Computed values

amorphous SiO2 after drying, with exposed, strained Si and a free OH coverage of 1.4 per nm², tetrakis(dimethylamido)hafnium adsorbed on a full inhibitor layer of butanethiol (bound by BuSH → C4H9S* + H*; 0.7 per nm²), 1.45 nm² cell, gas at 10 Pa; transition-state theory on rev-vdW-DF2//r2SCAN+rVV10 (remark: not checked against measurements; one patch of a glass that a learned potential made; the slab has a lower form; with estimated vibrations); log10 of the equilibrium fractional coverage by the intact molecule, ignoring reactions (250 °C): -4.2